Calculated properties

According to HSE06, the As-N pair ($\mathrm{As_{N}}$–$\mathrm{N_{i}}$) in GaN (gallium mononitride) has a metastable transition level above valence band (+2/+1) of 1.14 eV and a metastable transition level below conduction band (+2/+1) of 2.06 eV. At the r2SCAN level, the Al-Y pair ($\mathrm{Al_{Hf}}$–$\mathrm{Y_{Hf}}$) in m-hafnium(IV) oxide (remark: the host may rearrange around Al_Hf–Y_Hf(0)) shows a metastable transition level above valence band (0/-1) of 0.62 eV.